Simulation summary

DD-PBE0 on HSE06 geometries predicts that Pt on Zr's site in monoclinic ZrO2 (P21/c) (charge -1, spin 1/2, about C1 symmetry, nucleus: O with 1 Pt at 1.99 Å and 2 Zr at 2.06 to 2.09 Å, 1.99 Å from the atom with the most spin) (remark: this charge is never the stable one) has an isotropic part of the ¹⁷O hyperfine tensor of -6.12 MHz, an anisotropic ¹⁷O hyperfine coupling constant b (A∥ = a + 2b) of -2.39 MHz, an oxygen-17 quadrupole coupling constant (QCC) of -5.98 MHz and a Voronoi spin population of the atom of 0.011 electrons. r2SCAN on HSE06 geometries gives the Si–Si complex (Si_{Al}–Si_{Al}) in α-aluminum oxide (R-3c) (charge +1, spin 1/2, about C1 symmetry, nucleus: O with 1 Si at 1.73 Å and 3 Al at 1.89 to 2.07 Å, 1.73 Å from the atom with the most spin) (remark: this charge is never the stable one; in a test radical the isotropic part was over 25% off the all-electron value) an isotropic part of the ¹⁷O hyperfine tensor of -93.6 MHz and an anisotropic ¹⁷O hyperfine coupling constant b (A∥ = a + 2b) of -7.85 MHz. DD-PBE0 on HSE06 geometries gives a substitutional Mo impurity at the Ti site in tetragonal STO (I4/mcm) (charge +1, spin 1/2, about C1 symmetry, nucleus: O with 1 Mo at 1.96 Å, 1 Ti at 1.99 Å and 2 Sr at 2.70 to 2.72 Å, 1.96 Å from the atom with the most spin) (remark: some of the distortion may be the host's own) an isotropic part of the ¹⁷O hyperfine tensor of 0.01 MHz, an anisotropic ¹⁷O hyperfine coupling constant b (A∥ = a + 2b) of -8.12 MHz, an oxygen-17 quadrupole coupling constant (QCC) of -1.82 MHz and a Voronoi spin population of the atom of 0.057 electrons. HSE06 gives the Mg–Ti complex (Mg_{Hf}–Ti_{Hf}) in monoclinic hafnia (P2_1/c) (charge -1, spin 1/2, about C1 symmetry, nucleus: O with 2 Hf at 2.01 to 2.02 Å and 1 Mg at 2.09 Å, 2.7 Å from the atom with the most spin) (remark: this charge is never the stable one) an isotropic part of the ¹⁷O hyperfine tensor of -7.56 MHz, an anisotropic ¹⁷O hyperfine coupling constant b (A∥ = a + 2b) of -7.59 MHz, an oxygen-17 quadrupole coupling constant (QCC) of 1.23 MHz, an asymmetry of the EFG tensor of 0.19, a Voronoi spin population of the atom of 0.042 electrons and a Ns↑ − Ns↓ in the atom's PAW sphere of 0.001 electrons. DD-PBE0 on HSE06 geometries gives the Li–N complex (Li_{Ga}–N_{O}) in monoclinic gallium(III) oxide (charge +2, spin 1/2, on the Ga site with 4 O at a mean 1.84 Å and the O site with 3 Ga at a mean 1.87 Å, about C1 symmetry, nucleus: O with 1 N at 1.34 Å, 1 Li at 1.88 Å and 1 Ga at 2.15 Å, 1.34 Å from the atom with the most spin) an isotropic part of the ¹⁷O hyperfine tensor of -20.4 MHz, an anisotropic ¹⁷O hyperfine coupling constant b (A∥ = a + 2b) of -34.5 MHz, an oxygen-17 quadrupole coupling constant (QCC) of -13.2 MHz and a Voronoi spin population of the atom of 0.183 electrons. r2SCAN on HSE06 geometries gives the B–F complex (B_{Si}–F_{O}) in disilicon dinitride oxide (Cmc2_1) (charge -1, spin 1/2, about C1 symmetry, nucleus: O with 2 Si at 1.61 to 1.63 Å, 4.08 Å from the atom with the most spin) (remark: this charge is never the stable one; in a test radical the isotropic part was over 25% off the all-electron value) an isotropic part of the ¹⁷O hyperfine tensor of -13.6 MHz and an anisotropic ¹⁷O hyperfine coupling constant b (A∥ = a + 2b) of -0.71 MHz. HSE06 predicts that the S–Sn complex (S_{O}–Sn_{Si}) in alpha-quartz silica (charge +1, spin 1/2, about C1 symmetry, nucleus: O with 1 Si at 1.62 Å and 1 Sn at 1.91 Å, 3.04 Å from the atom with the most spin) has an isotropic part of the ¹⁷O hyperfine tensor of -7.40 MHz, an anisotropic ¹⁷O hyperfine coupling constant b (A∥ = a + 2b) of -4.82 MHz, an oxygen-17 quadrupole coupling constant (QCC) of -5.92 MHz, an asymmetry of the EFG tensor of 0.51, a Voronoi spin population of the atom of 0.027 electrons and a Ns↑ − Ns↓ in the atom's PAW sphere of 0.001 electrons. PBEsol on HSE06 geometries predicts that the Ti–H complex (Ti_{Hf}–H_{i}) in HZO (Pc) (polar orthorhombic phase, Hf and Zr in alternate (001) planes, charge -2, spin 1/2, about C1 symmetry, nucleus: O with 1 Hf at 2.02 Å, 1 Ti at 2.12 Å and 1 Zr at 2.13 Å, 2.12 Å from the atom with the most spin) has an isotropic part of the ¹⁷O hyperfine tensor of 2.91 MHz, an anisotropic ¹⁷O hyperfine coupling constant b (A∥ = a + 2b) of -2.09 MHz, an oxygen-17 quadrupole coupling constant (QCC) of 1.48 MHz and a Voronoi spin population of the atom of 0.018 electrons. r2SCAN on HSE06 geometries predicts that Al on In's site next to N on O's site in bixbyite In2O3 (Ia-3) (charge +2, spin 1/2, on the In site with 6 O at a mean 2.19 Å, about C1 symmetry, nucleus: O with 1 N at 1.37 Å and 2 In at 2.28 to 2.36 Å, 1.37 Å from the atom with the most spin) (remark: in a test radical the isotropic part was over 25% off the all-electron value) has an isotropic part of the ¹⁷O hyperfine tensor of -36.4 MHz and an anisotropic ¹⁷O hyperfine coupling constant b (A∥ = a + 2b) of -36.1 MHz. DD-PBE0 on HSE06 geometries predicts that the F–H complex (F_{O}–H_{i}) in alpha-quartz germania (charge +1, spin 1/2, about C1 symmetry, nucleus: O with 2 Ge at 1.77 to 1.78 Å, 2.42 Å from the atom with the most spin) (remark: this charge is never the stable one) has an isotropic part of the ¹⁷O hyperfine tensor of -169 MHz, an anisotropic ¹⁷O hyperfine coupling constant b (A∥ = a + 2b) of -14.1 MHz and a Voronoi spin population of the atom of 0.114 electrons. DD-PBE0 on HSE06 geometries predicts that the O–O complex (O_{i}–O_{i}) in cubic yttria (charge -1, spin 1/2, about C1 symmetry, nucleus: O with 1 O at 2.22 Å and 4 Y at 2.26 to 2.36 Å, 2.22 Å from the atom with the most spin) (remark: this charge is never the stable one) has an isotropic part of the ¹⁷O hyperfine tensor of -72.4 MHz, an anisotropic ¹⁷O hyperfine coupling constant b (A∥ = a + 2b) of -59.7 MHz, an oxygen-17 quadrupole coupling constant (QCC) of -5.92 MHz and a Voronoi spin population of the atom of 0.369 electrons. DD-PBE0 on HSE06 geometries predicts that a substitutional Cr impurity at the Zn site in wurtzite zinc oxide (P6_3mc) (charge +1, spin 3/2, about Cs symmetry, nucleus: O with 1 Cr at 1.88 Å and 3 Zn at 2.03 to 2.05 Å, 1.88 Å from the atom with the most spin) has an isotropic part of the ¹⁷O hyperfine tensor of 1.73 MHz, an anisotropic ¹⁷O hyperfine coupling constant b (A∥ = a + 2b) of 3.09 MHz, an oxygen-17 quadrupole coupling constant (QCC) of -1.49 MHz and a Voronoi spin population of the atom of 0.035 electrons. DD-PBE0 on HSE06 geometries gives a substitutional Y impurity at the Ti site in rutile (titanium dioxide) (charge 0, spin 1/2, about C1 symmetry, nucleus: O with 3 Ti at 1.95 to 1.99 Å, 2.73 Å from the atom with the most spin) an isotropic part of the ¹⁷O hyperfine tensor of -5.91 MHz, an anisotropic ¹⁷O hyperfine coupling constant b (A∥ = a + 2b) of -5.77 MHz and a Voronoi spin population of the atom of 0.033 electrons. r2SCAN on HSE06 geometries predicts that Al on Mg's site next to N on O's site in MgO (Fm-3m) (charge +1, spin 1/2, about C2v symmetry, nucleus: O with 6 Mg at 2.10 to 2.14 Å, 2.93 Å from the atom with the most spin, mean of 2 alike) (remark: in a test radical the isotropic part was over 25% off the all-electron value) has an isotropic part of the ¹⁷O hyperfine tensor of -13.2 MHz and an anisotropic ¹⁷O hyperfine coupling constant b (A∥ = a + 2b) of -8.75 MHz. PBEsol on HSE06 geometries predicts that the Ti–vacancy complex (Ti_{Hf}–V_{O}) in hafnium silicate (I4_1/amd) (charge -1, spin 1/2, about Cs symmetry, nucleus: O with 1 Si at 1.64 Å, 1 Hf at 2.09 Å and 1 Ti at 2.21 Å, 2.21 Å from the atom with the most spin) has an isotropic part of the ¹⁷O hyperfine tensor of 2.93 MHz, an anisotropic ¹⁷O hyperfine coupling constant b (A∥ = a + 2b) of -0.90 MHz and a Voronoi spin population of the atom of 0.003 electrons.